Formula & Space group & Case & Theory & Remark & Result & experiment \\
\hline
WMoS$_4$ & P$\bar{6}$m2 & - & DFT-LDA & - & hole mass (harmonic mean over directions) 0.671 m_e & - \\
L12 NiPt$_3$ & - & - & DFT-LDA & - & volume 13.7 Å³ per atom & - \\
Cd2 Co1 O6 Re1 & P2_1/c & - & PBE+U & - & largest spin moment on one atom 2.690 μB & - \\
Pt4PdNi3Si8 & Pm & - & MACE-MPA-0 (machine-learned potential) & - & volume 14.1 Å³ per atom & - \\
Ca$_2$SrP$_2$O$_8$ & R$\bar{3}$m & +3.6% uniaxial deformation along [0001] & r²SCAN+rVV10 & - & volume 11.9 Å³ per atom & - \\
alpha-Sr2VO4 & I4/mmm & - & vdW-DF & doubtful & density of states within about 0.4 eV of the Fermi level 0.431 states/eV per atom & - \\
Mo3S4Te2 & - & sheet, +0.8% uniaxial strain along a shortest lattice vector & PBE0@PBE & doubtful & ionization potential 5.42 eV & - \\
14H-SiC & P3m1 & -3% biaxial strain in the (10-10) plane & GFN1-xTB (tight binding) & - & mean electron effective mass 0.63 electron masses & unstrained SiC (α, P63mc): electron mass 0.6 m_e (averaged effective mass) \\
Sn$_5$GeSi$_4$ & Imm2 & - & DFT-LDA & - & lattice constant a 4.230 Å; lattice constant b 21.02 Å; lattice constant c 5.970 Å; density 4.871 g/cm³; mean distance to the nearest neighbour 2.523 Å; shortest distance from Sn to its first shell of neighbours 2.570 Å & - \\
cubic perovskite PbSnO$_3$ & - & constrained to the CaSnO$_3$ lattice & GGA-PBE & doubtful & hole mass (harmonic mean over directions) 1.436 m_e & - \\
ScBi2FeO6 & R3 & - & GGA-PBE & doubtful & calculated band gap 1.11 eV & - \\
Ru$_3$HgC & Pm$\bar{3}$m & -2% uniaxial deformation along [110] & GGA-PBE & - & density 12.50 g/cm³; mean distance to the nearest neighbour 2.204 Å; shortest distance from C to its first shell of neighbours 2.041 Å; longest distance from C to its first shell of neighbours 2.056 Å; mean transverse strain 0.655 % & - \\
SrAl2SnO6 & P4/mmm & - & rigid-ion Morse (force field) & - & elastic constant C44 109.4 GPa; Poisson's ratio (Hill average) 0.335; longitudinal speed of sound in a polycrystal 7.157 km/s; transverse speed of sound in a polycrystal 3.564 km/s; elastic Debye temperature 546.1 K & - \\
Sn$_7$Ge$_3$Si$_2$ & P3m1 & -2.4% uniaxial deformation along [1$\bar{1}$00] & PET-MAD-S 1.6+D3(BJ) (machine-learned potential) & - & volume 28.8 Å³ per atom & - \\
Sr$_2$SbTaO$_6$ & I4/m & - & GGA-PBE & - & lowest optical phonon at the zone centre (negative if imaginary) -126.8 cm⁻¹ & - \\
Ag3CuNi2Sn2 & P-4m2 & - & SevenNet-l3i5 (machine-learned potential) & doubtful: it relaxed to a cell whose proportions differ from the given one's by over 8% & bulk modulus 116 GPa & - \\